{"compound": "cubic yttrium sesquioxide", "system": "substitutional Sc on the Y site (Sc_Y), S = 1/2 center of charge +1 and roughly C1 symmetry, on the Y site coordinated by 6 O at 2.28 Å on average", "method": "DD-PBE0 on HSE06 geometries", "total spin-up minus spin-down population of the O atoms [electrons]": 1.03, "total spin-up minus spin-down population of the Sc atoms [electrons]": -0.01, "total spin-up minus spin-down population of the Y atoms [electrons]": -0.02}
{"compound": "low quartz (silicon(IV) oxide)", "system": "S–O complex (S_O–O_i), -1 charge state, S = 1/2, symmetry close to C1", "method": "hybrid DFT (HSE06)", "remark": "this charge is never the stable one", "total spin-up minus spin-down population of the O atoms [electrons]": 0.27, "total spin-up minus spin-down population of the S atoms [electrons]": 0.74, "total spin-up minus spin-down population of the Si atoms [electrons]": -0.01}
{"compound": "m-zirconium(IV) oxide", "system": "substitutional Te on the O site (Te_O), S = 1/2 center of charge +1 and roughly C1 symmetry, on the O site coordinated by 3 Zr at 2.09 Å on average", "method": "DD-PBE0 on HSE06 geometries", "remark": "this charge is never the stable one", "total spin-up minus spin-down population of the O atoms [electrons]": 0.41, "total spin-up minus spin-down population of the Te atoms [electrons]": 0.45, "total spin-up minus spin-down population of the Zr atoms [electrons]": 0.14}
{"compound": "anatase titanium(IV) oxide", "system": "substitutional vanadium on the Ti site, charge -1, S = 1, approximately C2v symmetry", "method": "hybrid DFT (HSE06)", "total spin-up minus spin-down population of the O atoms [electrons]": 0.08, "total spin-up minus spin-down population of the Ti atoms [electrons]": 0.12, "total spin-up minus spin-down population of the V atoms [electrons]": 1.80}